Computed values

Compound  Space group  System  Functional  Remark  Result
zinc-blende SiGe  -  silver replacing silicon, an ordered alloy, charge -1, spin 1, about C3v symmetry, nucleus: Ag with 4 Ge at 2.44 to 2.51 Å, part of the defect and with the most spin  DD-PBE0 on HSE06 geometries  the ground state is unsure  net spin on the atom (in its Voronoi cell) 0.274 electrons
3C-SiC  F-43m  boron–vacancy defect pair (B_Si–V_Si), 3C polytype, charge -1, spin 1, about Cs symmetry, nucleus: Si with 4 C at 1.85 to 1.90 Å, 3.72 Å from the atom with the most spin, mean of 4 alike  r2SCAN on HSE06 geometries  the ground state is unsure; may be spin-contaminated  net spin on the atom (in its Voronoi cell) 0.006 electrons
zinc-blende InP  -  magnesium–phosphorus defect pair (Mg_In–P_In), charge 0, spin 1/2, about C1 symmetry, nucleus: P with 3 In at 2.56 to 2.57 Å and 1 P at 2.64 Å, with the most spin  HSE06  -  net spin on the atom (in its Voronoi cell) 0.372 electrons; net s spin on the atom (in its PAW sphere) 0.040 electrons; net p spin on the atom (in its PAW sphere) 0.178 electrons; net d spin on the atom (in its PAW sphere) 0.002 electrons
HfZrO4  Pc  Ta on Hf's site, polar orthorhombic phase, Hf and Zr in alternate (001) planes, charge 0, spin 1/2, about C1 symmetry, nucleus: Hf with 7 O at 2.03 to 2.27 Å, 3.77 Å from the atom with the most spin  r2SCAN on HSE06 geometries  -  net spin on the atom (in its Voronoi cell) 0.006 electrons
β-Ga2O3  -  lithium–titanium defect pair (Li_Ga–Ti_Ga), charge 0, spin 1/2, on the Ga site with 4 O at a mean 1.84 Å and the Ga site with 6 O at a mean 2.00 Å, about C1 symmetry, nucleus: Ga with 6 O at 1.92 to 2.08 Å, 2.01 Å from the atom with the most spin  HSE06  -  net spin on the atom (in its Voronoi cell) -0.006 electrons; net s spin on the atom (in its PAW sphere) -0.003 electrons; net p spin on the atom (in its PAW sphere) -0.006 electrons
zinc-blende GaP  F-43m  gallium antisite on the phosphorus site, charge 0, spin 1, about C3v symmetry, nucleus: Ga with 3 P at 2.33 to 2.36 Å and 1 Ga at 2.50 Å, 2.5 Å from the atom with the most spin, mean of 3 alike  HSE06  the ground state is unsure  net spin on the atom (in its Voronoi cell) 0.209 electrons; net s spin on the atom (in its PAW sphere) 0.027 electrons; net p spin on the atom (in its PAW sphere) 0.153 electrons; net d spin on the atom (in its PAW sphere) 0.018 electrons
monoclinic HfO2  -  silicon–tungsten defect pair (Si_Hf–W_Hf), charge +1, spin 1/2, about C1 symmetry, nucleus: Hf with 7 O at 2.06 to 2.28 Å, 3.43 Å from the atom with the most spin  HSE06  -  net spin on the atom (in its Voronoi cell) 0.005 electrons; net s spin on the atom (in its PAW sphere) 0.001 electrons; net d spin on the atom (in its PAW sphere) 0.004 electrons
monoclinic ZrO2  P21/c  hafnium–niobium defect pair (Hf_Zr–Nb_Zr), charge -1, spin 1, about C1 symmetry, nucleus: Zr with 7 O at 2.07 to 2.26 Å, 3.43 Å from the atom with the most spin  DD-PBE0 on HSE06 geometries  -  net spin on the atom (in its Voronoi cell) 0.010 electrons
A-type La2O3  -  aluminum–yttrium defect pair (Al_La–Y_La), charge +1, spin 1/2, about C1 symmetry, nucleus: La with 7 O at 2.33 to 3.17 Å, 3.17 Å from the atom with the most spin  HSE06  a lower, rearranged state exists  net spin on the atom (in its Voronoi cell) 0.000 electrons; net p spin on the atom (in its PAW sphere) 0.001 electrons; net d spin on the atom (in its PAW sphere) -0.001 electrons
diamond cubic Si  -  bismuth–vacancy pair (E center) (Bi_Si–V_Si), charge +1, spin 1, about Cs symmetry, nucleus: Si with 4 Si at 2.36 Å, 5.92 Å from the atom with the most spin, mean of 2 alike  PBEsol on HSE06 geometries  the ground state is unsure; not a gapped ground state in this method  net spin on the atom (in its Voronoi cell) 0.017 electrons
ZrSiO4  I41/amd  Al on Si's site next to P on Si's site, charge +1, spin 1/2, about Cs symmetry, nucleus: Si with 4 O at 1.62 to 1.63 Å, 3.54 Å from the atom with the most spin, mean of 2 alike  PBEsol on HSE06 geometries  -  net spin on the atom (in its Voronoi cell) -0.001 electrons
hafnon (HfSiO4)  -  fluorine–titanium defect pair (F_O–Ti_Hf), charge -1, spin 1, about Cs symmetry, nucleus: Ti with 7 O at 2.11 to 2.36 Å, part of the defect and with the most spin  PBEsol on HSE06 geometries  -  net spin on the atom (in its Voronoi cell) 1.596 electrons
rutile SnO2  P42/mnm  Ru on Sn's site, charge +1, spin 3/2, about D2h symmetry, nucleus: Sn with 6 O at 2.06 to 2.13 Å, 3.74 Å from the atom with the most spin, mean of 4 alike  HSE06  -  net spin on the atom (in its Voronoi cell) 0.002 electrons; net s spin on the atom (in its PAW sphere) 0.001 electrons; net p spin on the atom (in its PAW sphere) 0.001 electrons; net d spin on the atom (in its PAW sphere) 0.001 electrons; net f spin on the atom (in its PAW sphere) 0.001 electrons
ZB GaAs  -  boron–gallium defect pair (B_Ga–Ga_As), charge -1, spin 1/2, about Cs symmetry, nucleus: Ga with 1 B at 2.12 Å and 3 Ga at 2.43 to 2.54 Å, part of the defect and with the most spin  r2SCAN on HSE06 geometries  -  net spin on the atom (in its Voronoi cell) 0.208 electrons
diamond-cubic Ge  -  substitutional mercury impurity, at the measured lattice, charge 0, spin 1, about C3v symmetry, nucleus: Ge with 4 Ge at 2.44 to 2.45 Å, 6.24 Å from the atom with the most spin, mean of 3 alike  HSE06  the ground state is unsure; probably depends on the cell's size; sensitive to the k-mesh  net spin on the atom (in its Voronoi cell) 0.022 electrons; net s spin on the atom (in its PAW sphere) 0.001 electrons; net p spin on the atom (in its PAW sphere) 0.013 electrons
hexagonal GaN  -  cadmium–magnesium defect pair (Cd_Ga–Mg_Ga), charge 0, spin 1, about Cs symmetry, nucleus: Cd with 4 N at 2.12 to 2.21 Å, part of the defect, 2.21 Å from the atom with the most spin  DD-PBE0 on HSE06 geometries  -  net spin on the atom (in its Voronoi cell) 0.080 electrons
beta-Si3N4  P63/m  iridium replacing silicon, charge -1, spin 1, about Cs symmetry, nucleus: Si with 4 N at 1.67 to 1.79 Å, 2.8 Å from the atom with the most spin  HSE06  the ground state is unsure  net spin on the atom (in its Voronoi cell) 0.004 electrons; net s spin on the atom (in its PAW sphere) -0.001 electrons; net d spin on the atom (in its PAW sphere) 0.002 electrons
θ-Al2O3  C2/m  F on O's site next to F on O's site, charge -1, spin 1/2, on the O site with 3 Al at a mean 1.83 Å and the O site with 3 Al at a mean 1.79 Å, about C1 symmetry, nucleus: Al with 2 O at 1.83 to 1.87 Å, 1 F at 1.98 Å and 1 Al at 2.46 Å, with the most spin  DD-PBE0 on HSE06 geometries  -  net spin on the atom (in its Voronoi cell) 0.272 electrons
C  Fd-3m  nitrogen–sulfur defect pair (N_C–S_C), charge 0, spin 1/2, about Cs symmetry, nucleus: C with 4 C at 1.51 to 1.55 Å, 3.95 Å from the atom with the most spin  r2SCAN on HSE06 geometries  this charge is never the stable one  net spin on the atom (in its Voronoi cell) 0.014 electrons
cubic Y2O3  Ia-3  hafnium–nitrogen defect pair (Hf_Y–N_O), charge +1, spin 1/2, on the Y site with 6 O at a mean 2.28 Å, about C1 symmetry, nucleus: Y with 5 O at 2.24 to 2.33 Å and 1 N at 2.40 Å, 2.4 Å from the atom with the most spin  HSE06  -  net spin on the atom (in its Voronoi cell) -0.003 electrons; net s spin on the atom (in its PAW sphere) -0.001 electrons; net p spin on the atom (in its PAW sphere) -0.002 electrons; net d spin on the atom (in its PAW sphere) -0.004 electrons; net f spin on the atom (in its PAW sphere) 0.002 electrons
α-quartz SiO2  P3221  C on O's site next to interstitial Cu, charge +2, spin 1/2, about C1 symmetry, nucleus: Si with 3 O at 1.59 to 1.60 Å and 1 C at 1.85 Å, 1.85 Å from the atom with the most spin  r2SCAN on HSE06 geometries  may be spin-contaminated  net spin on the atom (in its Voronoi cell) 0.007 electrons
anatase TiO2  -  cobalt replacing titanium, charge +2, spin 3/2, about C1 symmetry, nucleus: Ti with 6 O at 1.86 to 2.32 Å, 3.13 Å from the atom with the most spin  r2SCAN on HSE06 geometries  a lower, rearranged state exists  net spin on the atom (in its Voronoi cell) -0.017 electrons